Simulation summary

When Ba₂SnN₂ (space group Cmce) is calculated with r²SCAN, the mean net atomic charge of Ba from Bader analysis is 1.37 e, the mean net atomic charge of Sn from Bader analysis is 0.60 e and the mean net atomic charge of N from Bader analysis is -1.67 e. When ThRu2Si2 (space group I4/mmm) is calculated with r²SCAN, the Bader volume averaged over Th sites is 20.8 Å^3, the Bader volume averaged over Ru sites is 18.7 Å^3 and the Bader volume averaged over Si sites is 14.1 Å^3.